Computed values

When Ca2(CN2)F2 (P-3m1) (at 600 K) is calculated with r²SCAN, the median phonon mean free path for heat conduction is 4.6 nm, the median phonon group velocity (heat-carrying modes) is 3.4 km/s and the median heat-carrier lifetime is 1.3 ps.

When indium sesquiselenide (In2Se3) (#9) (300 K) is calculated with r2SCAN+rVV10, the median phonon mean free path for heat conduction is 47 nm, the median phonon group velocity (heat-carrying modes) is 1.5 km/s and the median heat-carrier lifetime is 27 ps.

When OsSbS (#14) (600 K) is calculated with r²SCAN, the median phonon mean free path for heat conduction is 59 nm, the median phonon group velocity (heat-carrying modes) is 2.9 km/s and the median heat-carrier lifetime is 20 ps.

When Sc3GaO6 (#36) (300 K) is calculated with r²SCAN, the median phonon mean free path for heat conduction is 21 nm, the median phonon group velocity (heat-carrying modes) is 3.9 km/s and the median heat-carrier lifetime is 4.2 ps.

When Ge2SbSe3 (P21/m) (at 600 K) is calculated with r2SCAN+rVV10, the median phonon mean free path for heat conduction is 7.5 nm, the median phonon group velocity (heat-carrying modes) is 1.7 km/s and the median heat-carrier lifetime is 3.7 ps.

When MoBr3 (P63/mcm) (at 300 K) is calculated with r2SCAN+U+rVV10, the median phonon mean free path for heat conduction is 30 nm, the median phonon group velocity (heat-carrying modes) is 2.7 km/s and the median heat-carrier lifetime is 11 ps.

When Sr2FePtO6 (#14) (600 K) is calculated with r2SCAN+U, the median phonon mean free path for heat conduction is 6.3 nm, the median phonon group velocity (heat-carrying modes) is 2.7 km/s and the median heat-carrier lifetime is 2.1 ps.

We ran r²SCAN on Rb2PbO3 (#36) (300 K) and found that its median phonon mean free path for heat conduction is 5.5 nm, its median phonon group velocity (heat-carrying modes) is 1.9 km/s and its median heat-carrier lifetime is 3.3 ps.

When SrSc2O4 (Pnma) (at 600 K) is calculated with r²SCAN, the median phonon mean free path for heat conduction is 11 nm, the median phonon group velocity (heat-carrying modes) is 3.8 km/s and the median heat-carrier lifetime is 2.9 ps.

When wurtzite-stannite CZGeS (300 K) is calculated with r²SCAN, the median phonon mean free path for heat conduction is 170 nm, the median phonon group velocity (heat-carrying modes) is 2.6 km/s and the median heat-carrier lifetime is 59 ps.

When CsCu3S2 (P-3m1) (at 300 K) is calculated with r2SCAN+rVV10, the median phonon mean free path for heat conduction is 9.1 nm, the median phonon group velocity (heat-carrying modes) is 2.0 km/s and the median heat-carrier lifetime is 4.5 ps.

When Ruddlesden–Popper dipotassium nickel tetrafluoride (300 K) is calculated with r2SCAN+U, the median phonon mean free path for heat conduction is 12 nm, the median phonon group velocity (heat-carrying modes) is 2.6 km/s and the median heat-carrier lifetime is 3.6 ps.

We ran r²SCAN on Ga3O3(PO4) (#160) (600 K) and found that its median phonon mean free path for heat conduction is 14 nm, its median phonon group velocity (heat-carrying modes) is 3.4 km/s and its median heat-carrier lifetime is 4.1 ps.

We ran r²SCAN on infinite-layer CaCuO2 (600 K) and found that its median phonon mean free path for heat conduction is 3.8 nm, its median phonon group velocity (heat-carrying modes) is 4.0 km/s and its median heat-carrier lifetime is 1.0 ps.

We ran r2SCAN+U on MnSnO4 (Cmmm) (at 600 K) and found that its median phonon mean free path for heat conduction is 24 nm, its median phonon group velocity (heat-carrying modes) is 4.1 km/s and its median heat-carrier lifetime is 5.8 ps.

We ran r²SCAN on calcium hafnium oxide (CaHfO3) (#148) (300 K) and found that its median phonon mean free path for heat conduction is 80 nm, its median phonon group velocity (heat-carrying modes) is 2.9 km/s and its median heat-carrier lifetime is 22 ps.